formula, space group, functional, result
Rb2NaAsCl6, I4/m, r2SCAN+rVV10 shifted to the HSE06 gap, refractive index at long wavelengths 1.87; electronic permittivity 3.51; refractive index at 589 nm 1.94; birefringence at long wavelengths 0.006; birefringence at 589 nm 0.008; Abbe number 19
C10H22Cl2CuN2, C2, r2SCAN+rVV10, mean Bader basin volume (N) 8.4 Å³; mean Bader basin volume (H) 6.1 Å³; mean Bader basin volume (Cu) 12.8 Å³; mean Bader basin volume (C) 7.9 Å³; mean Bader basin volume (Cl) 32.2 Å³
Na3Y2MnS6, C2/m, r2SCAN shifted to the HSE06 gap, refractive index at long wavelengths 2.47; electronic permittivity 6.08; refractive index at 589 nm 2.50; birefringence at long wavelengths 0.246; birefringence at 589 nm 0.398; onset of direct absorption at 1 per μm 0.92 eV
LaNi3Cu, Imma, r2SCAN, computed band gap 0.00 eV
Ag3Cu2PuO6, C2/m, r2SCAN+U, volume 13.7 Å³ per atom
Sc2BiTe, Pbcm, r2SCAN+rVV10, plasma frequency 3.00 eV; rms Fermi velocity 4.35 ×10⁵ m/s; resistivity times mean free path 24.1 ×10⁻¹⁶ Ω m²; lowest plasma frequency 2.55 eV; highest plasma frequency 3.64 eV; resistivity times mean free path along best axis 16.2 ×10⁻¹⁶ Ω m²
Sc6IrGe2, P-62m, r2SCAN, absorption of a small sphere in water (400 to 700 nm) 16 μm²/μm³; absorption of a small sphere in water (700 to 1350 nm) 6.4 μm²/μm³
TaV2InC2, P63/mmc, r2SCAN, net magnetic moment 0.00 μB per atom
kesterite-type Ag2ZnGeS4, -, r2SCAN, mean Bader charge (Ag) 0.45 e; mean Bader charge (Zn) 0.97 e; mean Bader charge (Ge) 1.43 e; mean Bader charge (S) -0.83 e
Fe4Rh2GaSi, P-4m2, r2SCAN, magnetisation 1.25 T; spin polarisation at Fermi level -21 %
Mg3CoAl3Ge2, P-62m, r2SCAN, mean interband ε2 from 800 to 2500 nm 11
LiMnAlO4, Imma, r2SCAN+U, computed least direct gap 2.89 eV
AgZn2MnS4, I-42m, r2SCAN, mean Bader basin volume (Ag) 21.0 Å³; mean Bader basin volume (Zn) 13.1 Å³; mean Bader basin volume (Mn) 13.1 Å³; mean Bader basin volume (S) 26.1 Å³
PrZn2PN4, I-42m, r2SCAN shifted to the HSE06 gap, refractive index at long wavelengths 2.41; electronic permittivity 5.79; refractive index at 589 nm 2.50; birefringence at long wavelengths 0.104; birefringence at 589 nm 0.117; Abbe number 21
CaBiTaO6, P-31c, r2SCAN, hole mass (in the ab plane) 7.4 m_e; hole mass (along c) 3.1 m_e
Sr2LaAu3, Cmmm, r2SCAN, elastic constant (C44) 17.3 GPa; elastic constant (C55) 18.6 GPa; elastic constant (C66) 22.3 GPa
Ba2Tb2Cu2Ti2O11, P4/mmm, r2SCAN, electron density of states mass 2.2 m_e; effective density of conduction states at 300 K 8.1e+19 per cm³; distance to the next conduction band of its spin 0.00 eV; hole mass 0.58 m_e; hole density of states mass 2.6 m_e; effective density of valence states at 300 K 1.1e+20 per cm³
Sc4TeSe, P21/m, HSE06, computed band gap 0.00 eV
V6GaSi, Pm-3, r2SCAN, interband ε2 (0.5 eV) 90; interband ε2 (0.75 eV) 50; interband ε2 (1 eV) 42; interband ε2 (1.25 eV) 40; interband ε2 (1.5 eV) 32; interband ε2 (2 eV) 30
BaSiO3, R-3m, r2SCAN, mean Bader basin volume (Ba) 20.3 Å³; mean Bader basin volume (Si) 2.7 Å³; mean Bader basin volume (O) 12.1 Å³
NpO2(SO4), P21/c, r2SCAN+U, net magnetic moment 0.12 μB per atom
Cs2AgGaF6, Fm-3m, r2SCAN, nearest neighbours (Ga–F) 1.91 Å; nearest neighbours (Ag–F) 2.49 Å; nearest neighbours (Cs–F) 3.12 Å
Ca4MgZnIn2, R-3m, r2SCAN, mean Bader charge (Ca) 1.29 e; mean Bader charge (Mg) 0.09 e; mean Bader charge (Zn) -1.14 e; mean Bader charge (In) -2.05 e
Ba3Au4Zn7, C2/m, r2SCAN, "electrons per atom (filled shells, Ba 5p) 6.0; band centre from the Fermi level (filled shells, Ba 5p) -13.78 eV; electrons per atom (filled shells, Au 5d) 9.8; band centre from the Fermi level (filled shells, Au 5d) -4.70 eV; electrons per atom (filled shells, Zn 3d) 10; band centre from the Fermi level (filled shells, Zn 3d) -7.49 eV"
Y3ScS6, Pnnm, r2SCAN, mean electron effective mass 0.48 electron masses
Y5Te, P4/mmm, r2SCAN, states at the Fermi level 0.82 per eV per atom
TlNi(BO3)2, R-3, r2SCAN+U shifted to the HSE06 gap, refractive index at long wavelengths 2.40; electronic permittivity 5.75; refractive index at 589 nm 2.92; birefringence at long wavelengths 0.636; birefringence at 589 nm 1.347; onset of direct absorption at 1 per μm 1.81 eV
K2InCl4F, P4/mmm, r2SCAN+rVV10 shifted to the HSE06 gap, onset of direct absorption at 1 per μm 5.33 eV; computed onset above band gap 0.47 eV; onset of direct absorption at 10 per μm 6.84 eV; direct absorption at 589 nm 0.00 per μm; efficiency of an ideal solar cell 0.5 μm thick by direct absorption 0.0 %
InAl3Te4, P63mc, r2SCAN+rVV10 shifted to the HSE06 gap, computed onset above band gap 1.10 eV; onset of direct absorption at 10 per μm 2.90 eV; direct absorption at 589 nm 0.39 per μm; efficiency of an ideal solar cell 0.5 μm thick by direct absorption 8.8 %
Mg2Ir2Zn, P4/mbm, r2SCAN, states at Fermi level with spin-orbit coupling 0.53 per eV per atom; cohesive energy with spin-orbit coupling 3.85 eV/atom
CuOsF7, Imma, r2SCAN+U, field gradient Vzz (Cu) 24.2 ×10²¹ V/m²; field gradient's asymmetry (Cu) 0.18; quadrupole coupling size (Cu) 129 MHz; highest NQR line (Cu) 64.7 MHz
RbCuFeBr5, P1, r2SCAN+U+rVV10, mean Bader basin volume (Rb) 28.2 Å³; mean Bader basin volume (Cu) 12.7 Å³; mean Bader basin volume (Fe) 14.2 Å³; mean Bader basin volume (Br) 36.8 Å³